Simulation summary

According to r2SCAN+SOC, holes in Zn2TiO4 in P4322 has a maximum PF/τ at 300 K of 25 ×10¹⁰ W/(m K² s), a maximum PF/τ at 600 K of 37 ×10¹⁰ W/(m K² s) and a maximum PF/τ at 900 K of 36 ×10¹⁰ W/(m K² s). At the HSE06+SOC level, electrons in Sc2TiO5 in Cmcm shows a maximum PF/τ at 300 K of 25 ×10¹⁰ W/(m K² s), a maximum PF/τ at 600 K of 33 ×10¹⁰ W/(m K² s) and a maximum PF/τ at 900 K of 32 ×10¹⁰ W/(m K² s). At the HSE06+SOC level, holes in CdInPS in R3m shows a peak τ-scaled power factor σS²/τ at 300 K under the constraint abs(S) ≥ 100 μV K⁻¹ of 8.5 ×10¹⁰ W/(m K² s). At the HSE06+SOC level, hole-type charge carriers in CaLaNS in R3m, No. 160 shows a maximum PF/τ at 300 K of 31 ×10¹⁰ W/(m K² s), a maximum PF/τ at 600 K of 51 ×10¹⁰ W/(m K² s) and a maximum PF/τ at 900 K of 56 ×10¹⁰ W/(m K² s).